DFT results

compound  symmetry  case  theory  mean in-plane tensile surface stress [N/m]
Nb3Au2 intermetallic  I4/mmm, no. 139  (103) surface, top layer a half-occupied layer of Nb, then Nb and Au  r2SCAN meta-GGA  2.0
manganese aluminum boride (Mn2AlB2)  P4/mbm, no. 127  (201) surface, top layer B, then Mn  r2SCAN meta-GGA  -0.9
NbRu intermetallic  P4/mmm, no. 123  (001) surface, top layer a half-occupied layer of Ru, then Nb  r2SCAN meta-GGA  1.9
Nb6Zn7  R-3m  (01-12) surface, ending in NbZn2 over Nb  r2SCAN meta-GGA  1.5
CaHgPb intermetallic  P6_3/mmc, no. 194  (11-24) surface, top layer CaHgPb, then CaHgPb  r2SCAN meta-GGA  0.7
PrAuIn  P-62m  (10-10) surface, ending in Pr over Au  r2SCAN meta-GGA  0.9
Cr3Al intermetallic  Pm-3n, no. 223  (111) surface, top layer a half-occupied layer of Al, then 3 Cr  r2SCAN meta-GGA  0.6
L12 MnZn3  Pm-3m  (110) surface, ending in half a plane of MnZn over 2 Zn  r2SCAN meta-GGA  1.7